First-principles data

cubic CaYIr4 [F-43m] by r2SCAN+rVV10 -> density 14.10 g/cm³, energy above competing phases -2 meV/atom, cohesive energy 6.84 eV/atom, states at Fermi level 0.89 per eV per atom
orthorhombic Ca5Sn2 [Cccm] by r2SCAN -> density 3.20 g/cm³, energy above competing phases 50 meV/atom, cohesive energy 3.02 eV/atom, states at Fermi level 0.17 per eV per atom
Ba2Zn(PO4)2 [P-3m1] by r2SCAN -> density 4.31 g/cm³, energy above competing phases 112 meV/atom, cohesive energy 5.41 eV/atom
rhombohedral Bi2CdTiO6 [R3] by r2SCAN -> density 8.09 g/cm³, energy above competing phases 28 meV/atom, cohesive energy 4.63 eV/atom
orthorhombic Sc4P3Se [Cmmm] by r2SCAN+rVV10 -> density 3.84 g/cm³, energy above competing phases 7 meV/atom, cohesive energy 5.58 eV/atom, states at Fermi level 0.23 per eV per atom
YAlTeO6 [P-31c] by r2SCAN -> density 5.28 g/cm³, energy above competing phases -11 meV/atom, cohesive energy 5.60 eV/atom
orthorhombic YSc4Zr [Amm2] by r2SCAN -> density 3.86 g/cm³, energy above competing phases 47 meV/atom, cohesive energy 4.28 eV/atom, states at Fermi level 1.10 per eV per atom
monoclinic K2HfI6 [C2/m] by r2SCAN+rVV10 -> density 4.62 g/cm³, energy above competing phases 16 meV/atom, cohesive energy 3.26 eV/atom
Sr4Ga3Si [Pmm2] by r2SCAN -> density 4.02 g/cm³, energy above competing phases 24 meV/atom, cohesive energy 3.05 eV/atom, states at Fermi level 0.71 per eV per atom
monoclinic Mg7Hg8RhO16 [C2/m] by r2SCANh -> density 8.43 g/cm³, energy above competing phases 43 meV/atom
tetragonal NaLaPb2 [P4/mmm] by LDA -> density 8.66 g/cm³, energy above competing phases -6 meV/atom, states at Fermi level 0.41 per eV per atom
spinel ZnGa2O4 [Fd-3m] by r2SCAN+U -> density 6.18 g/cm³, energy above competing phases -54 meV/atom [experiment: density 6.1544 g/cm³]
tetragonal LaBiTe [P4/nmm] by r2SCAN -> density 7.96 g/cm³, energy above competing phases -78 meV/atom, cohesive energy 4.25 eV/atom, states at Fermi level 0.11 per eV per atom
orthorhombic La5In2Bi2 [Cmce] by r2SCAN -> density 7.11 g/cm³, energy above competing phases -3 meV/atom, cohesive energy 4.13 eV/atom, states at Fermi level 0.63 per eV per atom
tetragonal AgCuCdSiS4 [I-4] by r2SCAN+rVV10 -> density 4.50 g/cm³, energy above competing phases 10 meV/atom, cohesive energy 3.81 eV/atom
trigonal Bi4As2Se3 [P-3m1] by r2SCAN+rVV10 -> density 7.86 g/cm³, energy above competing phases 25 meV/atom, cohesive energy 2.95 eV/atom, states at Fermi level 0.08 per eV per atom
hexagonal Tb3Pt2In3 [P-62m] by r2SCAN -> density 10.76 g/cm³, energy above competing phases 18 meV/atom, states at Fermi level 0.56 per eV per atom
4Hc-TaSe2 by r2SCAN+rVV10 -> density 8.41 g/cm³ [experiment: TaSe2 (2H, P63/mmc): density 8.66 g/cm³]
orthorhombic ScSi3 [Cmcm] by r2SCAN -> density 3.22 g/cm³, energy above competing phases 113 meV/atom, cohesive energy 4.83 eV/atom, states at Fermi level 0.30 per eV per atom
hexagonal V4GaSnC2 [P-6m2] by r2SCAN -> density 6.88 g/cm³, energy above competing phases 43 meV/atom, cohesive energy 5.45 eV/atom, states at Fermi level 0.61 per eV per atom
orthorhombic Ca3Rh2P2 [Pbcm] by r2SCAN -> density 4.65 g/cm³, energy above competing phases -14 meV/atom, cohesive energy 4.51 eV/atom, states at Fermi level 0.22 per eV per atom
monoclinic Hg3Bi4Sb2 [C2/c] by r2SCAN -> density 9.39 g/cm³, energy above competing phases 52 meV/atom, cohesive energy 1.69 eV/atom, states at Fermi level 0.20 per eV per atom
tetragonal Ag2CdSnTe4 [I-42m] by r2SCAN+rVV10 -> density 5.97 g/cm³, energy above competing phases 26 meV/atom, cohesive energy 2.87 eV/atom
monoclinic Hg7Cd5 [C2/m] by r2SCAN -> density 11.22 g/cm³, energy above competing phases 16 meV/atom, cohesive energy 0.70 eV/atom, states at Fermi level 0.32 per eV per atom